r2SCAN gives zirconium molybdenum nitride (ZrMoN₂) [P312] (keeping the TiMoN₂ lattice) a room-temperature resistivity of 85.7 μΩ-cm.
PBEsol gives potassium rubidium oxide (KRbO) [P4/nmm] an average volume per atom of 23.4 Å³ per atom.
r²SCAN+SOC gives Lu2Ti2O7 [C2/m] (+3% uniaxial strain along [001]) an average volume per atom of 14.3 Å³ per atom.
LDA+U predicts that palladium dioxide (PdO₂) [R-3m] (remark: doubtful: it relaxed to a cell whose proportions differ from the given one's by over 8%) has a second-order elastic constant C44 of 19.29 GPa and a Poisson's ratio (Voigt–Reuss–Hill average) of 0.299.
PET-OMAD-S (machine-learned potential) gives I6 Mg1 Rb1 Sb1 [P312] (pressure: 8 GPa) a frequency of the lowest Γ-point optical mode (negative values denote imaginary frequencies) of -49.70 cm⁻¹.
r2SCAN predicts that A15 Mo3Sn [Pm-3n] (-0.8% biaxial strain in the (110) plane) has a frequency of the lowest Γ-point optical mode (negative values denote imaginary frequencies) of 105.4 cm⁻¹.
SevenNet-0 (machine-learned potential) gives silver zinc tin sulfide (Ag₂ZnSnS₄) [I-4] an average volume per atom of 23.7 Å³ per atom.
LDA gives ordered Sn₀.₂₅Si₀.₇₅ [P-3m1] an average volume per atom of 22.8 Å³ per atom.
HSE06 gives the Pt-Al compound PtAl₄ [R-3m] a frequency of the lowest Γ-point optical mode (negative values denote imaginary frequencies) of 89.06 cm⁻¹.
r2SCAN predicts that Sr2CaO3 [P-3m1] has an elastic Debye temperature θ_D of 494.7 K.
PBEsol+SOC gives manganese tin tantalum sulfide (MnSnTaS₆) [P3m1] an electronic density of states near the Fermi level (within about 0.2 eV) of 0.327 states/eV per atom, a maximum local spin moment of 2.984 Bohr magnetons and a highest atom-resolved orbital moment m_L in absolute value of 0.002 Bohr magnetons.
CAM-B3LYP+SOC gives Y2Sc2AlN5 [R3m] an average volume per atom of 12.0 Å³ per atom.
r²SCAN+SOC predicts that C3 Mo2 Si3 W4 [P3m1] has an average volume per atom of 12.5 Å³ per atom.
PBEsol predicts that Ag1 Li2 P1 S4 [I-42m] (+2.25% shear deformation between [100] and [001]) (remark: without LO-TO splitting) has a highest phonon wavenumber at q = 0 (without LO–TO splitting) of 523 cm⁻¹.
HSE06+D3 gives NaH2N [P-421m] a frequency of the lowest Γ-point optical mode (negative values denote imaginary frequencies) of 137.6 cm⁻¹.
PBEsol gives Mn2FeZn [P4/mmm] a D_calc of 8.223 g/cm^3, a mean NN distance of 2.447 Å, a lattice parameter a of 2.890 Å, a c lattice constant of 5.586 Å and an average distance from the Mn site to its 13 nearest neighbors of 2.612 Å.